Crystal, Space group, Method, Result, lab value
YScO₃, P6₃cm, "r²SCAN with the gap of HSE06, with independent particles", highest principal long-wave refractive index 1.94; energy of the single oscillator that stands for its dispersion 10.0 eV, -
SrI₂, Pbca, HSE06+D3, theoretical least direct gap 4.85 eV; density 4.82 g/cm³; energy above competing phases -695 meV/atom, density 4.55 g/cm³